Simulation summary

crystal; symmetry; system; method; remark; result
FeYGe2(11-20) surface; R-3m, No. 166; 8.0 Å slab; r2SCAN meta-GGA; not the ground state; calculated E_gap 0.00 eV
Sn2Al3ZnCa3; P31m, No. 157; Ge-for-Sn substitution, sublattice concentration 1/12; r2SCAN meta-GGA; -; near-Fermi-level density of states (DOS, window half-width ≈ 0.4 eV) 0.318 states/eV per atom
Hf4ZrSSe9; P3m1; -; r2SCAN+D3(BJ); -; "unit-cell edge length a 3.748 Å; lattice parameter c 30.83 Å"
In2SrS4; I422, No. 97; -; r2SCAN meta-GGA; -; "strong optical absorption onset E_onset at 10 μm⁻¹ 3.562 eV; R(589 nm) 18.40 %; refractive index at a wavelength of 589 nm 2.502; k at 589 nm 0.000; refractive index at a wavelength of 193 nm 2.426; k at 193 nm 1.939"
PtAcI; -; neutral Pt monovacancy in a sheet, 24-atom simulation cell, with respect to the elemental phases; MACE-MPA-0 (machine-learned potential); -; E_f 1.72 eV
HfZrCo2Ni2In2; P-4m2; -; DFT-LDA; -; net spin moment 0.12 Bohr magnetons per atom
W3MoS2Te6; Pmm2; Sc substituting for W (site 3 of 3), 1 in 6; r2SCAN+rVV10; -; "unit-cell edge length a 3.443 Å; cell length b 14.28 Å; lattice parameter c 5.970 Å; ⟨d⟩ from the doped site to its 6 NNs 2.859 Å; change in average atomic volume 2.458 %"
SnSSe; C2/c, No. 15; sheet, 2 monolayers; r2SCAN+D3(BJ); -; harmonic mean of the directional hole effective masses 0.503 m0
AuPtRh2Mg4(10-10) surface; R-3m, No. 166; 5.1 Å slab; r2SCAN meta-GGA; -; calculated E_gap 0.00 eV
Ga8Ni3Ca3; P-1, No. 2; Zn-for-Ga substitution (7-fold site), sublattice concentration 1/16; HISS; -; near-Fermi-level density of states (DOS, window half-width ≈ 0.4 eV) 0.241 states/eV per atom
Zr2Ta2Rh; I4/mmm; (110) surface, 7.0 Å film; BEEF-vdW; doubtful: it includes the strain energy of another functional's geometry; E_surf 2.12 J/m²
CuScY(110) surface; I4mm, No. 107; 14.1 Å slab; r2SCAN+D3(BJ)-ATM; -; WF 3.03 eV
GaIn3Te4; Pmmm, No. 47; neutral Te self-interstitial, 32-atom simulation cell, with respect to the elemental phases; DFT-LDA; doubtful: it includes the strain energy of another functional's geometry; E_f 1.85 eV
Pt3SSe2Te3; Cm, No. 8; -; r2SCAN+rVV10; -; volume 22.2 A^3/atom
Ti5Nb5Mo2; C2/m; neutral Ti-on-Nb antisite (next to 4 Nb and 10 Ti), 36-atom cell; OFR2; -; near-Fermi-level density of states (DOS, window half-width ≈ 0.4 eV) 1.455 states/eV per atom
FeRuSrO6; P312, No. 149; -; r2SCAN+rVV10; -; volume 12.9 A^3/atom
Hg2SiTe4(101) surface; I-42m, No. 121; 5.6 Å slab; HISS; -; valence band maximum below the vacuum level 6.05 eV
Ca2IrRhAl; Imm2; -; r2SCAN-L; -; near-Fermi-level density of states (DOS, window half-width ≈ 0.4 eV) 0.464 states/eV per atom
Hg2Cd2STe3(11-20) surface; R3m, No. 160; 11.2 Å slab; DFT-LDA; -; CBM depth below vacuum 4.83 eV
AlInSbAs(11-20) surface; P3m1, No. 156; 4.3 Å slab; HISS; doubtful: it includes the strain energy of another functional's geometry; E_surf 0.49 J/m²
AuLa3S6(110) surface; P-1, No. 2; 14.2 Å slab; GGA-PBEsol; doubtful: the cells may differ in a second way, such as a distortion that only some of them made, so their differences needn't come from the stated change; CBM depth below vacuum 4.68 eV
ZnCuRh2Sc4; R-3m, No. 166; neutral Zn monovacancy, 32-atom simulation cell; HSE12s; -; near-Fermi-level density of states (DOS, window half-width ≈ 0.4 eV) 0.544 states/eV per atom
SnTi3O7; P21/m; -; r2SCAN+rVV10; -; "calculated maximum bandgap in the neighbourhood of the Fermi energy 1.646 eV; calculated energy of the lowest unoccupied state relative to the highest occupied state 1.646 eV"
Bi2Pd4Sr; I4/mcm, No. 140; -; GGA-PBEsol; -; near-Fermi-level density of states (DOS, window half-width ≈ 0.4 eV) 0.504 states/eV per atom
NbAg3Se3Te; R3m, No. 160; -; GGA-PBEsol; -; harmonic mean of the directional hole effective masses 0.530 m0
TaMoTiC3; C2/m, No. 12; -; r2SCAN meta-GGA; -; volume 10.5 A^3/atom
MoTiW2Si4; Pmm2, No. 25; In-for-Si substitution (next to 4 Mo, 6 Si and 2 W), sublattice concentration 1/16; rMS-RPBEl; -; near-Fermi-level density of states (DOS, window half-width ≈ 0.4 eV) 0.499 states/eV per atom
Au2Ag3; -; (0001) film, about 12 Å thick ({111} on the underlying cubic axes), with Pd for the outermost Ag; r2SCAN meta-GGA; -; WF 5.19 eV
PtK2C6N6; P-31m, No. 162; Al-for-C substitution, sublattice concentration 1/18; HSE06 hybrid DFT; -; "⟨d_NN⟩ at the dopant site 1.742 Å; change in average atomic volume 1.817 %"
BaO; -; (10-10) film, ~8 Å thick; GGA-PBEsol; -; calculated lowest direct band-gap energy E_dir 1.826 eV
L12 InPt3; Pm-3m, No. 221; -; HSE06 hybrid DFT; -; "near-Fermi-level density of states (DOS, window half-width ≈ 0.2 eV) 0.611 states/eV per atom; mean magnitude of the group velocity on the Fermi surface 4.856 10⁵ m/s"
RuFeK2O6; R-3m, No. 166; -; r2SCAN meta-GGA; -; volume 11.6 A^3/atom